[transition-state theory on HSE06-D3(BJ)//r²SCAN+rVV10] OH-terminated amorphous Al2O3 (7.2 OH nm⁻²), MoO2Cl2 adsorbed on a full inhibitor layer of trichloro(propyl)silane (bound by Si(nPr)Cl3 + H* → SiC3H7Cl2* + HCl; 2.7 per nm²), less one molecule per cell,, in-plane cell area 1.11 nm², pressure of the gas 10 Pa (remark: not checked against measurements; one patch of a glass that a learned potential made; the slab has a lower form; with estimated vibrations): log10 θ_mol,eq (fractional, non-reactive) at 400 °C = -4.6
[transition-state theory on r²SCAN+rVV10] bare Ru(0001), MoO2Cl2 adsorbed on a full inhibitor layer of acetic acid (bound by AcOH → C2H3O2* + ½ H2; 7.6 per nm²), 1.57 nm² cell, gas at 10 Pa (remark: not checked against measurements; the adsorbed precursor is ionized, so this holds only at about one per cell; with estimated vibrations): log10 θ_mol,eq (fractional, non-reactive) at 400 °C = -8.0
[transition-state theory on ωB97M-V//r²SCAN+rVV10] amorphous Si3N4 with 4.3 NH2 and 4.3 NH per nm², TiCl4 adsorbed on a full inhibitor layer of acetylacetone (enol) (bound by Hacac + NH2* → C5H7O2* + NH3; 3.4 per nm²), less one molecule per cell,, 1.16 nm² cell, gas at 10 Pa (remark: not checked against measurements; one patch of a glass that a learned potential made; the slab has a lower form; with estimated vibrations): log10 θ_mol,eq (fractional, non-reactive) at 250 °C = -4.1
[transition-state theory on rev-vdW-DF2//r²SCAN+rVV10] bare TiN(100), WCl5 adsorbed, 1.16 nm² cell, gas at 10 Pa (remark: not checked against measurements): log10 θ_mol,eq (fractional, non-reactive) at 250 °C = 0.0
[transition-state theory on rev-vdW-DF2//r²SCAN+rVV10] clean W(110), MoOF4 adsorbed on a full inhibitor layer of butanethiol (bound by BuSH → C4H9* + S* + ½ H2; 2.7 per nm²), less one molecule per cell,, in-plane cell area 1.48 nm², pressure of the gas 10 Pa (remark: not checked against measurements; with estimated vibrations): log10 θ_mol,eq (fractional, non-reactive) at 400 °C = 0.0
[transition-state theory on ωB97M-V//r²SCAN+rVV10] OH-terminated amorphous SiO2 (4.1 OH nm⁻²), W(CO)6 adsorbed on a full inhibitor layer of (dimethylamino)trimethylsilane (bound by SiMe3(NMe2) + H* → SiC3H9* + C2H7N; 2.8 per nm²), less one molecule per cell,, in-plane cell area 1.45 nm², pressure of the gas 10 Pa (remark: not checked against measurements; one patch of a glass that a learned potential made; the slab has a lower form; with estimated vibrations): log10 θ_mol,eq (fractional, non-reactive) at 250 °C = -7.1
[transition-state theory on rev-vdW-DF2//r²SCAN+rVV10] clean Cu(111), bis(ethylcyclopentadienyl)ruthenium adsorbed on a full inhibitor layer of butylphosphonic acid (bound by BuPO3H2 → PC4H10O3* + ½ H2; 5.4 per nm²), in-plane cell area 1.48 nm², pressure of the gas 10 Pa (remark: not checked against measurements; with estimated vibrations): log10 θ_mol,eq (fractional, non-reactive) at 250 °C = -10.2
[transition-state theory on optB88-vdW//r²SCAN+rVV10] clean Mo(110), (tert-butylimido)tris(dimethylamido)tantalum adsorbed, in-plane cell area 1.12 nm², pressure of the gas 10 Pa (remark: not checked against measurements): log10 θ_mol,eq (fractional, non-reactive) at 250 °C = 0.0
[transition-state theory on HSE06-D3(BJ)//r²SCAN+rVV10] OH-terminated amorphous HfO2 (6.7 OH nm⁻²), HfCl4 adsorbed on a full inhibitor layer of acetylacetone (enol) (bound by Hacac + OH* → C5H7O2* + H2O; 3.3 per nm²), in-plane cell area 1.19 nm², pressure of the gas 10 Pa (remark: not checked against measurements; one patch of a glass that a learned potential made; the adsorbed precursor has a lower state, perhaps behind a barrier; with estimated vibrations): log10 θ_mol,eq (fractional, non-reactive) at 250 °C = -8.3